[rev-vdW-DF2] Rh(Me-amd)(CO) adsorbed on Rh(111), Me-amd: N,N'-dimethylacetamidinate: length of the Rh–C bond in the adsorbed state = 2.00 angstrom, length of the C–O bond in the adsorbed state = 1.18 angstrom